Calculated properties

## ZrGeO4 (P-421m)
DFT (PBEsol) results
formation energy: -2.55 eV per atom

## ordered Ge0.25Si0.75O2 (No. 160)
DFT (PBEsol) results
formation energy: -2.50 eV per atom

## GaBP2 (No. 115)
AM05 results
formation energy: -0.22 eV per atom

## Al2GaN3 (No. 8)
DFT (PBEsol) results
remark: doubtful: it includes the strain energy of another functional's geometry
formation energy: -1.14 eV per atom

## WHfS4 (P-6m2)
rev-vdW-DF2 results
remark: doubtful: it includes the strain energy of another functional's geometry
formation energy: -1.16 eV per atom

## GePb3C3Sn (Pmm2)
rSCAN results
formation energy: 1.08 eV per atom

## ordered Ta0.5Nb0.5Sb (No. 9)
SCAN results
remark: doubtful: it includes the strain energy of another functional's geometry
formation energy: -0.08 eV per atom

## Zr2SnTiO8 (I-42m)
MACE-MPA-0+D3(BJ) (machine-learned potential) results
formation energy: -3.00 eV per atom

## CrRb3O3 (No. 198)
PBE+U results
formation energy: -1.69 eV per atom

## ordered Ge0.25Si0.75C (No. 160)
SCAN results
remark: doubtful: it includes the strain energy of another functional's geometry
formation energy: 0.64 eV per atom

## BiScSe2Te (No. 160)
PBE+D3(BJ) results
formation energy: -0.87 eV per atom

## V3WSeTe7 (No. 6)
r2SCAN+rVV10 results
formation energy: -0.32 eV per atom

## Pb2Be2As3P (No. 160)
PW91 results
remark: doubtful: it includes the strain energy of another functional's geometry
formation energy: 0.13 eV per atom

## Cd6Zn2S3Se5 (R3m)
r2SCAN+SOC results
remark: doubtful: it includes the strain energy of another functional's geometry
formation energy: -0.64 eV per atom

## Ga2AlInO6 (R3)
MACE-MPA-0 (machine-learned potential) results
formation energy: -2.18 eV per atom

## CsCl-type FeCo
r2SCAN meta-GGA results
formation energy: -0.23 eV per atom